First-principles data

1. single gas-phase pair of neutral H and Bi atoms, lowest electronic state found, classical scattering by the repulsive part of the potential, by centre-of-mass energy: scalar-relativistic LDA (remark: not checked against measurements) σMT(E = 100 eV) 1.33 Å², σMT(E = 300 eV) 0.646 Å², σMT(E = 1000 eV) 0.250 Å², σMT(E = 3000 eV) 0.0907 Å²
2. PF3* → PF2* + F* on Mo(110): rev-vdW-DF2 (remark: this method missed its lab check) activation energy from the adsorbed reactant 0.27 eV, ETS − E(gas-phase reactant) -1.28 eV
3. F_O defect in a-Ga-Zn-O (Ga/Zn = 1/5), at an O site originally bonded to Ga at 1.87 Å, Zn at 2.02 Å, Zn at 2.03 Å, Zn at 2.12 Å, Fermi level at the conduction band minimum, against ½F2 and ½O2: HISS (remark: a learned potential made the glass; not checked against measurements; one site in one model) E^f (q = +1) -0.09 eV
4. alpha-quartz SiO2 in P3221, B on Si's site next to C on O's site, charge +1: r2SCAN meta-GGA (remark: such values missed their lab check) initial-state O 1s BE shift vs. pristine bulk (one atom, 3.9 Å from defect center) 1.36 eV, initial-state Si 2p BE shift vs. pristine bulk (one atom, 4.1 Å from defect center) 0.78 eV, initial-state O 1s BE shift vs. pristine bulk (one atom, 4.1 Å from defect center) 1.15 eV, initial-state O 1s BE shift vs. pristine bulk (one atom, 4.3 Å from defect center) 0.68 eV, initial-state O 1s BE shift vs. pristine bulk (one atom, 4.4 Å from defect center) 1.15 eV